BaHf15O31 (P1); r²SCAN; shortest Hf–O distance: 1.96 Å; shortest Ba–O distance: 2.46 Å
HfSbH (P-6m2, no. 187); r²SCAN; shortest Hf–H distance: 2.17 Å; shortest Hf–Sb distance: 2.92 Å
HfCo<sub>2</sub>Ir (P4/mmm, no. 123); r²SCAN; nearest-neighbour Co–Co distance: 2.65 Å; shortest Hf–Ir distance: 2.65 Å
LaPtGa<sub>2</sub> (Cmcm, no. 63); r²SCAN; shortest Pt–Ga distance: 2.49 Å; shortest La–Pt distance: 3.31 Å
AgAs$_2$CuK$_4$ (C2/m); r²SCAN+rVV10; shortest Cu–As distance: 2.33 Å; shortest Ag–As distance: 2.53 Å; shortest K–As distance: 3.37 Å
SrPdSb2 (Cmcm); r²SCAN+rVV10; shortest Pd–Sb distance: 2.63 Å; shortest Sr–Sb distance: 3.46 Å
Ca6PdPt2 (Immm); r²SCAN; shortest Ca–Pt distance: 3.00 Å; shortest Ca–Pd distance: 3.03 Å
Co2PuBr8 (C2/m); r²SCAN+U+rVV10; shortest Co–Br distance: 2.31 Å; shortest Pu–Br distance: 2.77 Å
Ca2Pt6GaB (R-3m); r²SCAN; shortest Pt–B distance: 2.09 Å; shortest Pt–Ga distance: 2.53 Å; shortest Ca–Pt distance: 3.04 Å
Cs<sub>2</sub>MnPo<sub>2</sub> (Ibam, no. 72); r²SCAN+rVV10; shortest Mn–Po distance: 2.84 Å; shortest Cs–Po distance: 3.87 Å
ZrTi<sub>2</sub>Pd<sub>4</sub>As<sub>4</sub> (Pm, no. 6); r²SCAN; shortest Pd–As distance: 2.43 Å; shortest Ti–As distance: 2.54 Å; shortest Zr–As distance: 2.73 Å
Ba<sub>5</sub>Ga<sub>2</sub>Ge<sub>7</sub> (C2/m, no. 12); r²SCAN; shortest Ga–Ge distance: 2.46 Å; nearest-neighbour Ge–Ge distance: 2.58 Å; shortest Ba–Ge distance: 3.37 Å; shortest Ba–Ga distance: 3.40 Å
Li2CrOsO6 (P21/c); r²SCAN; shortest Os–O distance: 1.88 Å; shortest Cr–O distance: 1.92 Å; shortest Li–O distance: 1.97 Å
Zn<sub>4</sub>OF<sub>6</sub> (P6<sub>3</sub>mc, no. 186); r²SCAN; shortest Zn–O distance: 1.86 Å; shortest Zn–F distance: 1.98 Å
SrCaZnAl (F-43m, no. 216); r²SCAN; shortest Ca–Zn distance: 3.31 Å; shortest Sr–Al distance: 3.31 Å; shortest Sr–Zn distance: 3.31 Å
L12 TiZn3 (Pm-3m); r²SCAN; shortest Ti–Zn distance: 2.74 Å
HfNb<sub>2</sub>Pd<sub>5</sub>Pt<sub>4</sub> (I4/mmm, no. 139); r²SCAN; shortest Nb–Pt distance: 2.76 Å; nearest-neighbour Pd–Pd distance: 2.78 Å; shortest Hf–Pd distance: 2.79 Å
Rb<sub>3</sub>AuHCl (P2<sub>1</sub>/m, no. 11); r²SCAN+rVV10; shortest Rb–H distance: 2.83 Å; shortest Rb–Cl distance: 3.27 Å; shortest Rb–Au distance: 3.48 Å
CrMn<sub>2</sub>B<sub>6</sub> (Immm, no. 71); r²SCAN; nearest-neighbour B–B distance: 1.76 Å; shortest Mn–B distance: 2.06 Å; shortest Cr–B distance: 2.10 Å
Hf6ZnSn2 (P-62m); r²SCAN; shortest Hf–Zn distance: 2.66 Å; shortest Hf–Sn distance: 2.95 Å
Al$_{10}$Mn$_2$Y (Cmcm); r²SCAN; shortest Mn–Al distance: 2.56 Å; nearest-neighbour Al–Al distance: 2.60 Å; shortest Y–Al distance: 3.13 Å
Sr<sub>2</sub>ZnIn<sub>2</sub> (Amm2, no. 38); r²SCAN; shortest Zn–In distance: 2.77 Å; shortest Sr–In distance: 3.37 Å; shortest Sr–Zn distance: 3.39 Å
Ta2NbWCo2 (Fmm2); r²SCAN; nearest-neighbour Co–Co distance: 2.46 Å; shortest Ta–Co distance: 2.57 Å; shortest W–Co distance: 2.59 Å; shortest Nb–Co distance: 2.60 Å
Mg<sub>2</sub>Ag<sub>3</sub>Sn<sub>2</sub> (Immm, no. 71); r²SCAN; shortest Mg–Ag distance: 2.84 Å; shortest Ag–Sn distance: 2.86 Å
Ru<sub>2</sub>ZnGe (P4/mmm, no. 123); r²SCAN; shortest Ru–Ge distance: 2.59 Å; shortest Ru–Zn distance: 2.59 Å
C<sub>24</sub>H<sub>18</sub>Cu<sub>2</sub>I<sub>2</sub>N<sub>4</sub>O<sub>3</sub> (C2, no. 5); r²SCAN+rVV10; shortest N–H distance: 1.01 Å; shortest H–C distance: 1.08 Å; shortest C–O distance: 1.23 Å; shortest N–C distance: 1.34 Å; nearest-neighbour C–C distance: 1.38 Å; shortest N–Cu distance: 2.01 Å
NaPuF4 (P4/mmm); r²SCAN; shortest Pu–F distance: 2.38 Å; shortest Na–F distance: 2.44 Å
LiAu(IO<sub>3</sub>)<sub>4</sub> (P-1, no. 2); r²SCAN+rVV10; shortest I–O distance: 1.77 Å; shortest Au–O distance: 2.00 Å; shortest Li–O distance: 2.01 Å
Fe<sub>2</sub>Rh<sub>3</sub>Si (Cmmm, no. 65); r²SCAN; shortest Rh–Si distance: 2.48 Å; shortest Fe–Rh distance: 2.52 Å
Y<sub>6</sub>Zn<sub>23</sub> (Fm-3m, no. 225); r²SCAN; nearest-neighbour Zn–Zn distance: 2.57 Å; shortest Y–Zn distance: 3.05 Å
TlThBr5 (Immm); r²SCAN+rVV10; shortest Th–Br distance: 2.78 Å; shortest Tl–Br distance: 3.21 Å
Na<sub>2</sub>Mg<sub>2</sub>(SO<sub>4</sub>)<sub>3</sub> (C2/c, no. 15); r²SCAN; shortest S–O distance: 1.46 Å; shortest Mg–O distance: 1.99 Å; shortest Na–O distance: 2.40 Å